Task: estimate the r2SCAN result for LaMnSe3 (space group Pnma, no. 62).
Answer: La 5d PDOS at EF (states/eV/La atom) 0.12, La 4f PDOS at EF (states/eV/La atom) 0.041, Mn 3d PDOS at EF (states/eV/Mn atom) 0.33 and Se 4p PDOS at EF (states/eV/Se atom) 0.33

Q: What does r2SCAN give for Al10CaRu2 (space group Cmcm, no. 63)?
A: The magnitude of e²qQ/h at the Ru site is 35.9 MHz and the Ru NQR frequency ν_NQR (highest line) is 10.3 MHz.

Q: What does r2SCAN give for AuBaSn2Zn (space group I-4m2, no. 119)?
A: The Bader volume averaged over Ba sites is 27.8 Å^3, the Bader volume averaged over Au sites is 28.0 Å^3, the Bader volume averaged over Zn sites is 19.4 Å^3 and the Bader volume averaged over Sn sites is 28.1 Å^3.

Task: estimate the r²SCAN+rVV10 result for C18H12CuN6S4 (space group P-1, no. 2).
Answer: elastic tensor component C24 -3.7 GPa, elastic tensor component C25 0.0 GPa, elastic tensor component C26 1.7 GPa, elastic tensor component C34 -0.7 GPa, elastic tensor component C35 1.2 GPa and elastic tensor component C36 0.1 GPa

Task: estimate the r²SCAN+rVV10 result for Ac2C2I (space group C2/c).
Answer: average interband ε₂ between 800 and 2500 nm 7.2

Q: What does r²SCAN+rVV10 give for K2CdBiH (space group P21/m)?
A: The Bi 6p electron count per atom (filled states) is 4.7, the band center ε_6p − E_VBM of occupied Bi states is -1.24 eV, the H 1s electron count per atom (filled states) is 1.6 and the band center ε_1s − E_VBM of occupied H states is -3.44 eV.

Task: estimate the r2SCAN result for Eu-151 Moessbauer spectrometry of Ag3CaEu2Pb3 (space group P-6m2, no. 187).
Answer: europium isomer shift referenced to EuF3 -9.8 mm/s, eQV_zz(Eu) 1.42 mm/s, zz component of the Eu electric-field-gradient tensor in its principal axis system 1.13 ×10²¹ V/m² and asymmetry parameter of the electric field gradient at Eu 0.01

Q: What does r2SCAN give for Ge3Ir2Ti3 (space group P-62m, no. 189)?
A: The reflectance at 450 nm is 54 %, the reflectance at 550 nm is 56 %, the reflectance at 633 nm is 52 % and the reflectance at 650 nm is 52 %.

Task: estimate the r2SCAN result for C3NO2Zr6 (space group C2/m, no. 12).
Answer: magnitude of e²qQ/h at the N site 0.407 MHz and N NQR frequency ν_NQR (highest line) 0.337 MHz

Q: What does r2SCAN give for RuV5 (space group Cmmm, no. 65)?
A: The bulk modulus B is 212 GPa.

Q: What does r2SCAN give for MnRh5 (space group Amm2, no. 38)?
A: The magnetic moment per atom is 0.00 μB/atom.

Q: What does r²SCAN+rVV10 give for C22H20N2O3 (space group P1, no. 1)?
A: The minimum carbon–hydrogen bond distance d_min is 1.08 angstrom, the minimum oxygen–nitrogen bond distance d_min is 1.22 angstrom, the closest C–C contact distance is 1.38 angstrom and the minimum carbon–nitrogen bond distance d_min is 1.40 angstrom.

Task: estimate the r2SCAN result for B2PdRh4 (space group Ima2, no. 46).
Answer: density of states at the Fermi level 0.92 per eV per atom

Task: estimate the r²SCAN+rVV10 result for Ag3CsNd2Te5 (space group Cmcm, no. 63).
Answer: Cs 5p electron count per atom (filled states) 6.0, band center ε_5p − E_VBM of occupied Cs states -8.64 eV, Ag 4d electron count per atom (filled states) 9.9, band center ε_4d − E_VBM of occupied Ag states -4.28 eV, Nd 5d electron count per atom (filled states) 2.0 and Te 5s electron count per atom (filled states) 1.8

Task: estimate the r²SCAN+rVV10 result for F10NbSb (space group P-1, no. 2).
Answer: average Bader charge of Nb 3.13 e, average Bader charge of Sb 3.41 e and average Bader charge of F -0.65 e

Q: What does r2SCAN give for Mg8InSn4 (space group Pm-3m)?
A: The ε′(633 nm) is 12 and the dielectric loss factor ε″ at 633 nm wavelength is 31.